Simulation summary

With r2SCAN+SOC, we obtain for the (110) surface of Mg4TiPt5 in P4/mmm (6.2 Å film) a density of electronic states g(E) within roughly 0.2 eV on either side of the Fermi level of 0.441 states/eV per atom.

With v2-sregTM, we obtain for monoclinic PdAuAg4(100) in C2/m (slab thickness = 17.0 Å) a density of electronic states g(E) within roughly 0.2 eV on either side of the Fermi level of 0.276 states/eV per atom.